First-principles data

LuTiO<sub>3</sub>I (C2/m, monoclinic) by r2SCAN+rVV10 -> effective mass of electrons along the crystallographic b axis 3.1 m_e, a-axis electron effective mass 12 m_e
LaGaTe<sub>2</sub> (P2<sub>1</sub>/m, monoclinic) by r2SCAN+rVV10 -> effective mass of electrons along the crystallographic b axis 0.21 m_e, m<sub>e</sub>* at 4° from c 0.67 m_e, electron mass in a direction 4° away from the perpendicular to the b–c plane 1.9 m_e
Mn<sub>2</sub>PtSe<sub>6</sub> (C2/m, monoclinic) by r2SCAN+rVV10 -> effective mass of electrons along the crystallographic b axis 0.50 m_e, electron effective mass in a direction tilted 4 degrees from the a axis 1.5 m_e, conduction-band effective mass at 4° from the normal to the (001) plane 8.7 m_e
C<sub>10</sub>H<sub>12</sub>I<sub>8</sub>N<sub>2</sub>Te (C2/c, monoclinic) by r2SCAN+rVV10 -> effective mass of electrons in the [101] direction 0.49 m_e, effective mass of electrons along the crystallographic b axis 0.94 m_e, conduction-band effective mass at 12° from [10−1] 26 m_e
RaLa<sub>3</sub>Ni<sub>2</sub>O<sub>8</sub> (Amm2, orthorhombic) by r2SCAN+U -> effective mass of electrons along the crystallographic b axis 0.16 m_e, a-axis electron effective mass 1.2 m_e
MgNiI<sub>4</sub> (P2/m, monoclinic) by r2SCAN+U+rVV10 -> effective mass of electrons along the crystallographic b axis 1.8 m_e, conduction-band effective mass at 15° from [10−1] 24 m_e, conduction-band effective mass at 13° from [101] 32 m_e
BiAlCrO<sub>6</sub> (P4<sub>2</sub>nm, tetragonal) by DFT-r2SCAN -> effective mass of electrons in the (001) plane 3.5 m_e
MgMnSi2O6 (C2/c) by r2SCAN+U -> effective electron mass along c* 0.43 m_e, effective mass of electrons along the crystallographic b axis 0.45 m_e, a-axis electron effective mass 0.46 m_e
Ba<sub>2</sub>CeS<sub>4</sub> (Pbam, orthorhombic) by r2SCAN+rVV10 -> electron effective mass along [001] 24 m_e
Cl₈Li₂RbRu (P-1, triclinic) by r2SCAN+rVV10 -> effective mass of electrons in the [1−11] direction 24 m_e
Ba<sub>3</sub>GeO<sub>5</sub> (R3m, rhombohedral) by DFT-r2SCAN -> effective mass of electrons in the (001) plane 0.46 m_e, electron effective mass along [001] 0.48 m_e
Cs2NaLi2I5 (C2/m) by r2SCAN+rVV10 -> effective mass of electrons along the crystallographic b axis 0.32 m_e, a-axis electron effective mass 0.34 m_e, effective electron mass along c* 0.37 m_e
LiCuPdO4 (Imma) by DFT-r2SCAN -> a-axis electron effective mass 3.1 m_e, effective mass of electrons along the crystallographic b axis 9.4 m_e, electron effective mass along [001] 12 m_e
C16H20Cl2NiO10 (P-1) by r2SCAN+rVV10 -> electron mass in a direction 11° away from the perpendicular to the b–c plane 13 m_e, electron effective mass m<sub>e</sub>* (10° off the b-axis) 47 m_e
C<sub>12</sub>H<sub>10</sub>N<sub>10</sub>Zn (P-1, triclinic) by r2SCAN+rVV10 -> electron effective mass m<sub>e</sub>* (9° off the b-axis) 3.5 m_e, conduction-band effective mass at 2° from the normal to the (001) plane 8.0 m_e, electron mass in a direction 16° away from the perpendicular to the b–c plane 27 m_e
RbSr4(BO3)3 (Ama2) by DFT-r2SCAN -> effective mass of electrons along the crystallographic b axis 0.45 m_e, a-axis electron effective mass 0.49 m_e, electron effective mass along [001] 0.56 m_e